Calculated properties

Q: What does HSE06 give for an N atom (bonded to 3 Ge at 1.82 to 1.88 Å; 3.7 Å from the defect's centre; 0.9 Å into the amorphous GeO2 from the interface) at a Ge dangling bond (backed by three Ge) (charge 0; spin moment 1 μB; 0.9 Å into the Ge from the interface) in a stack of nitrided GeO2 on Ge(001) (remark: one small model of the interface)?
A: The intrinsic-atomic-orbital (IAO) charge of N (ground state) is -0.96 e.